Calculated properties

When YNi2InO7 (010) in No. 74 (spin polarization neglected) is calculated with r²SCAN+U, the work function φ is 3.78 eV. When Fe8Co7Pd (100) in No. 221 is calculated with r2SCAN, the surface energy per unit area is 2.60 J/m². We ran r2SCAN on Li10Au3Ge3Te2 in No. 160 and found that its bulk modulus K is 44 GPa. When monoclinic Ga2S3 in Cc is calculated with r2SCAN, the shear modulus is 27 GPa and the elastic modulus is 65 GPa. We ran r2SCAN on LuGaAl in No. 187 (spin polarization neglected) and found that its density is 7.90 g/cm³, its cohesion energy is 4.17 eV per atom and its D(E_F) is 0.322 per eV per atom. We ran r2SCAN on L11 PtCu in R-3m and found that its bulk modulus K is 219 GPa. When Pb(CN)I in No. 156 is calculated with optB86b-vdW, the total magnetic moment per atom is 0.00 μB per atom. We ran r2SCAN on the (100) surface of LaPd4Ag in Cmmm and found that its work function φ is 4.20 eV.